Calculated properties

## Ge(111), with one H on each top Ge atom, etch step (*Ge)Ge(OH)3 + HF(g) → *GeH + GeF(OH)3(g) (HF breaking the last Ge-Ge back bond; once the site has reacted with 2 H2O), 1.25 nm² cell
r2SCAN+rVV10 results
Ge-F distance at the transition state (a bond that the reaction forms): 2.19 Å
Ge-H distance at the transition state (a bond that the reaction forms): 1.84 Å
fluorine–hydrogen separation in the transition state for the bond that breaks: 1.33 angstrom
TS bond distance of the Ge–Ge bond cleaved in the reaction: 2.92 angstrom
lower bound on the imaginary frequency of the transition state: 1099 1/cm